{"compound": "Tutton salt Tl₂Mg(SO₄)₂·6H₂O", "method": "hybrid DFT (HSE06)", "calculated direct gap Eg^dir [eV]": 6.13, "calculated band gap with SOC [eV]": 5.80, "calculated min. direct gap (incl. SOC) [eV]": 5.83}
{"compound": "hexagonal neodymium(III) hydroxide", "method": "GW (G0W0 from r²SCAN)", "remark": "4f levels left out", "calculated direct gap Eg^dir [eV]": 6.53, "quasiparticle weight at the valence band maximum": 0.79, "QP renormalization factor Z_CBM": 0.86}
{"compound": "SrAl₂Te₂Se₂", "space_group": "Cccm, orthorhombic", "method": "hybrid DFT (HSE06)", "calculated direct gap Eg^dir [eV]": 3.32, "calculated band gap with SOC [eV]": 2.83, "calculated min. direct gap (incl. SOC) [eV]": 3.30}
{"compound": "Tl₅Nb₂S₄Br₉", "space_group": "Immm, orthorhombic", "method": "hybrid DFT (HSE06)", "calculated direct gap Eg^dir [eV]": 2.62, "calculated band gap with SOC [eV]": 2.55, "calculated min. direct gap (incl. SOC) [eV]": 2.60}
{"compound": "TlPbBiCl₆", "space_group": "P3̄1c, trigonal", "method": "hybrid DFT (HSE06)", "calculated direct gap Eg^dir [eV]": 3.69, "calculated band gap with SOC [eV]": 2.82, "calculated min. direct gap (incl. SOC) [eV]": 2.82}
{"compound": "SrCuCr2O8", "space_group": "P-1", "method": "hybrid DFT (HSE06)", "calculated direct gap Eg^dir [eV]": 3.16}
{"compound": "Cd₄TeSeS₂", "space_group": "I4̄2m, tetragonal", "method": "hybrid DFT (HSE06)", "calculated direct gap Eg^dir [eV]": 1.59, "calculated band gap with SOC [eV]": 1.43, "calculated min. direct gap (incl. SOC) [eV]": 1.43}
{"compound": "Zn2GaPN4", "space_group": "I-4", "method": "GW (G0W0 from r²SCAN)", "calculated direct gap Eg^dir [eV]": 4.68, "quasiparticle weight at the valence band maximum": 0.79, "QP renormalization factor Z_CBM": 0.82, "calculated band gap with SOC [eV]": 4.13, "calculated min. direct gap (incl. SOC) [eV]": 4.67}